Simulation summary

[r²SCAN+rVV10 on r²SCAN geometries] interstitial Al in amorphous Si2N2O, mean of per-cell minimum-energy sites (remark: not checked against measurements; a learned potential made the glass; the guest binds to a flaw of the glass in some cells; a charge between them is left out, as it didn't stay on the guest): (+1/+3) level relative to the valence band maximum = 0.50 eV
[r²SCAN+rVV10 on r²SCAN geometries] bare α-quartz SiO2(0001), closed by siloxane bridges, recoil ejection of O from the surface, kick 50° from the outward normal at a random open azimuth to the O atom, which has 2 O-Si bonds to the surface and is outermost, 1.44 nm² cell at 0 K (remark: not checked against measurements): energy cost of removing a neutral oxygen atom with all atomic positions fixed = 9.10 eV
[rev-vdW-DF2 on r²SCAN+rVV10 geometries] organosilicate glass (SiCOH) with CH3/Si = 1/3 (Si30C10O55H30 model), reaction Si-CH3 + HF → Si-F + CH4 of one molecule with one Si-CH3 bond, for one 1.83 Å Si–C bond selected for low product energy, attacked Si coordinated by 3 O and 1 C, leaving C by 3 H and 1 Si, at 110°, 111° and 112° to the breaking bond (remark: not checked against measurements; the glass is a bond-switching model): reactant complex energy with respect to the isolated molecule and the empty glass = -0.02 eV
[r²SCAN + T-matrix and Boltzmann transport] 3C-carborundum (space group F-43m, #216), Au_Si, charge state 0, 3 unpaired spins (remark: this method missed its lab check; leaves out scattering by the defect's spin or reorientation; rough, as it's largely extrapolated to long waves): phonon thermal conductivity at 300 K and a defect density of 1 × 10²¹ cm⁻³ = 44.5 W/m·K
[DFT (LDA)] perovskite SrTiO3 with 1 Ti vacancy and 2 O vacancies in 4 formula units, lowest arrangement found, stress-free, space group Cm, pseudocubic axes a ≤ b ≤ c (remark: the same calculation in PBEsol on the r2SCAN+rVV10 structure missed its lab check): aa component of the electronic dielectric tensor = 4.52, ion-clamped dielectric constant along b = 4.68, optical dielectric constant along the c axis = 4.69
[HSE06 on r²SCAN geometries] In-Ga-Zn oxide (amorphous, 3:1:1 metal atomic ratio), O atom (bonded to 3 In; 2.37 Å from the defect) at interstitial H (charge -1; as a hydroxyl; nearest metals Ga at 2.3 Å, In at 2.5 Å, In at 2.5 Å, In at 2.8 Å and Ga at 2.9 Å) (remark: such values missed their lab check; a learned potential made the glass; it may ionize in a larger cell; metals trap two of the electrons, and in HSE06 such forms are almost never as stable as charge +1; includes a lasting rearrangement of the glass): ¹⁷O C_Q = 5.94 MHz
[LAK on r²SCAN geometries] amorphous phase of InGaZnO4 (3 K/ps quench), In atom (neighbours O at 2.07, 2.08, 2.21, 2.27, 2.31 and 2.37 Å; nearest metal Zn at 3.06 Å; 4.49 Å from the defect) at an O vacancy (charge +1; the missing O was bonded to 1 In, 1 Ga and 1 Zn; nearest metals Ga at 1.6 Å, Zn at 1.8 Å, In at 2.0 Å, Zn at 3.4 Å and In at 3.4 Å) (remark: not checked against measurements; a learned potential made the glass; the isotropic part lacks core polarization; this form is never the stable one in HSE06): isotropic hyperfine constant A_iso of ¹¹⁵In = 114 MHz, ¹¹⁵In hyperfine interaction along the principal axis of weakest coupling = 110 MHz, ¹¹⁵In HFCC (intermediate-magnitude principal component) = 111 MHz, principal value of A(¹¹⁵In) with the largest magnitude = 122 MHz
[DFT (r2SCAN)] β-gallia, P_O, Wyckoff letter i, multiplicity 4, bonded to 3 Ga, mean bond length 1.87 Å: nearest-neighbour distance dNN of P (neighbour: Ga), charge -1 = 2.17 angstrom, off-center displacement of P (charge state -1) = 0.56 angstrom
[PBE0-D3(BJ)//ωB97X-D3(BJ)] gas-phase DEA reaction NiHBr + e⁻ → NiH⁻ + Br (remark: not checked against measurements; a ground state's spin is unsure): thermochemical threshold at 0 K = 2.47 eV
[PBE0-D3(BJ)] gaseous Co(iPr-fmd)2, iPr-fmd: N,N'-diisopropylformamidinato: Co-N internuclear separation (center-ligand) = 2.025 angstrom, IAO atomic charge at the Co centre = 1.20 e, Bader partial charge on the Co centre = 1.23 e
[RPBE + defect scattering theory] Ta (tantalum metal) (space group Im-3m, #229), V_Ta: Δρ0/c in the dilute limit = 6.47 μΩ cm per at.%
[DFT (r2SCAN)] a Ge vacancy near the interface of pseudomorphic Si0.5Ge0.5 on Si(001), 0.7 Å into the Si0.5Ge0.5 from interface 1, at a site bonded to 1 Ge + 3 Si (remark: one site in one model; shallow levels aren't counted; a nearby site is lower; a lower state of another sort isn't counted; includes a wider rearrangement of the stack): stable charge state at the VBM of Si0.5Ge0.5 = 0.00 e, thermodynamically stable charge state at EF = E_CBM in Si0.5Ge0.5 = -2 e
[DFT-PBEsol] hydroxylated m-HfO2(-111) with 2.3 terminal and 2.3 bridging OH groups per nm², band of the O-H stretch of hydrogen-bonded OH bonded to two Hf (the 2nd highest in wavenumber of 3 such; one mode per cell) at the reacting site after the step (O)2HfCl2* + H2O → (O)2HfCl(OH)* + HCl (earlier: HfCl4 binds at O-H and loses Cl as HCl, then the grafted group loses Cl as HCl to another O-H), in-plane cell area of 1.3 nm² (remark: the product may have lower forms): average length of the stretching bonds = 1.031 angstrom
[PBE0-D3(BJ)//ωB97X-D3(BJ)] gas-phase activation of HCl by Rh(acac)(CO) to give the oxidative-addition product RhH(acac)Cl(CO), acac: acetylacetonate (remark: the same calculation in ωB97M-V missed its lab check on transition metals' reaction enthalpies): H(products) − H(reactants) at 298 K = -120.5 kJ/mol
[DFT (r2SCAN)] In-Ga-Zn oxide (amorphous, 2:1:2 metal atomic ratio), In atom (bonded to 5 O; to 6 O without the defect; 3.16 Å from the defect) at an O vacancy (charge 0; the missing O was bonded to 2 Ga and 1 Zn; nearest metals Ga at 1.4 Å, Ga at 1.7 Å, Zn at 2.0 Å, Zn at 3.0 Å and In at 3.2 Å) (remark: not checked against measurements; a learned potential made the glass; with the core hole its sign may differ): initial-state ΔBE(In 1s) vs. the In mean in the defect-free film = 0.08 eV, In 1s binding energy shift in the initial-state approximation, relative to the same atom without the defect = 0.01 eV
[PBE0-D3(BJ)//ωB97X-D3(BJ)] the gas-phase dissociation MoOF → MoF + O (remark: not checked against measurements): bond dissociation energy (BDE) at 0 K = 6.23 eV
[RPBE on rescaled r²SCAN geometries] an extra N atom in amorphous WN, in one cell, at the highest saddle of the easiest endless path, with nearby atoms N 1.75, W 1.86, W 1.93 Å away, without zero-point energy (remark: not checked against measurements; exchange with the host's own atoms wasn't searched, and may be easier; for H in metallic glasses such barriers are mostly above the measured ones; a learned potential made the glass): permeability activation energy EΦ per atom referenced to N2(g) = 2.39 eV, diffusion activation energy = 2.43 eV
[r²SCAN on HSE06 geometries] zinc-blende SiGe, V_Si–P_Ge pair, an ordered alloy, charge -2, spin 1/2, about Cs symmetry, nucleus: Si with 4 Ge at 2.40 to 2.41 Å, 6.22 Å from the atom with the most spin, mean of 2 alike (remark: the isotropic part lacks core polarization): Fermi-contact hyperfine coupling a for silicon-29 = -8.68 MHz, anisotropic part b of the silicon-29 hyperfine interaction (where A∥ = a + 2b) = -0.96 MHz
[LAK on r²SCAN geometries] In-Ga-Zn oxide (amorphous, 4:2:3 metal atomic ratio), O atom (bonded to 1 In and 2 Ga; 3.44 Å from the defect) at interstitial H (charge -1; as a hydroxyl; nearest metals Zn at 2.5 Å, In at 2.7 Å, In at 2.7 Å, In at 2.9 Å and Ga at 3.1 Å) (remark: such values missed their lab check; a learned potential made the glass; it may ionize in a larger cell; metals trap two of the electrons, and in HSE06 such forms are almost never as stable as charge +1): ¹⁷O C_Q = 4.73 MHz
[r²SCAN+rVV10//rev-vdW-DF2] adsorbed TiF4 on the Si termination of C49-TiSi2(021) (indexed with a < c < b) (remark: the same calculation in rev-vdW-DF2 missed its lab check on binding energies): ΔG of adsorption at 200 °C and a pressure of 10 Pa, harmonic adsorbate model = 0.74 eV, ΔG of adsorption at 300 °C and a pressure of 10 Pa, harmonic adsorbate model = 0.95 eV, ΔG of adsorption at 400 °C and a pressure of 10 Pa, harmonic adsorbate model = 1.16 eV
[HSE06 on r²SCAN+rVV10 geometries] Pca2₁ Hf0.5Zr0.5O2 with 6.25% Ce on the cation sites, (001) film, -3% biaxial strain, Hf15Zr15Ce2O64 SQS cell, homogeneous polarization switching via the tetragonal phase (remark: not checked against measurements): switching barrier Eb = 47.1 meV per formula unit
[r²SCAN+rVV10//rev-vdW-DF2] CH3CCHCCH2* → CH2CCHCCH2* + H* on Al/Ni-terminated NiAl(110) (remark: not checked against measurements): reaction energy with each species adsorbed separately = 0.03 eV
[LAK on r²SCAN geometries] In-Zn-O in the amorphous phase (In:Zn at. ratio 1:3), O atom (bonded to 2 In and 1 Zn; 2.63 Å from the defect) at an O vacancy (charge +2; the missing O was bonded to 2 In and 2 Zn; nearest metals In at 2.2 Å, Zn at 2.5 Å, Zn at 2.5 Å, In at 2.7 Å and In at 3.2 Å) (remark: such values missed their lab check; a learned potential made the glass): ¹⁷O C_Q = 2.80 MHz
[scalar-relativistic MP2] free pair of neutral rhodium and tungsten atoms, collision treated classically, repulsive wall only, lowest state found, as a function of relative translational energy (remark: not checked against measurements; less sure, as one determinant describes the pair poorly; far from CCSD(T), as second order isn't enough): momentum-transfer cross section at 300 eV = 3.23 Å², momentum-transfer cross section at 1000 eV = 1.95 Å², momentum-transfer cross section at 3000 eV = 1.10 Å²